DFT results

| Compound | Space group | Theory | Remark | Result |
|---|---|---|---|---|
| LaFeAl4 | Pmma | DFT (r2SCAN) | - | ω_p,mid/ω_p,max (principal values) 0.79; solar absorptance of a flat surface 44 %; T_vis (daylight, 200 nm thick film) 0.00 %; −ε′/ε″ (555 nm) 0.00; reflectance at 555 nm 53 %; difference in reflectivity between polarization directions at a wavelength of 555 nm 5 points |
| ErFeSi | P4/nmm | DFT (r2SCAN) | - | ω_p,mid/ω_p,max (principal values) 1; solar absorptance of a flat surface 50 %; T_vis (daylight, 10 nm thick film) 35 %; −ε′/ε″ (633 nm) 0.00; reflectance at 633 nm 49 %; difference in reflectivity between polarization directions at a wavelength of 633 nm 8 points |
| Zr2CoCuSn2 | P3m1 | DFT (r2SCAN) | only rough, in a semimetal | ω_p,mid/ω_p,max (principal values) 0.98 |
| Fe2Co3Al | P-3m1 | DFT (r2SCAN) | - | ω_p,mid/ω_p,max (principal values) 1; solar absorptance of a flat surface 41 %; T_vis (daylight, 10 nm thick film) 20 %; −ε′/ε″ (633 nm) 0.23; reflectance at 633 nm 62 %; difference in reflectivity between polarization directions at a wavelength of 633 nm 6 points |